Computed values

TM predicts that a freestanding sheet of monoclinic Bi2Sb4Se3Te6 in Cm (2 monolayers) has a calculated band gap of 0.5 eV.
optB86b-vdW gives the (010) facet of orthorhombic Nb5Te in Cmmm (slab thickness = 20.6 Å) a WF of 5.0 eV.
SCAN+rVV10 predicts that a neutral Ba vacancy (site 2 of 2) in trigonal Ba3Hf2MoO9 in P-3m1 (simulation box of 30 atoms) has an average DOS within approximately ±0.4 eV of the Fermi level of 0.211 states/eV per atom, a spin polarisation in the vicinity of the Fermi level of 77.43 %, a total spin moment per cell of 1.997 μB and a largest local magnetic moment (spin contribution) of 1.237 μB.
r²SCAN gives substitutional In on the Mg site (site 1 of 3) in rhombohedral magnesium telluride in R3m (sublattice concentration 1/21) a calculated maximum gap around the Fermi energy of 1.788 eV and a calculated E_gap (HOMO-LUMO) of 0.195 eV. Experimentally, undoped MgTe (phase not stated) has a band gap of 3.6 eV.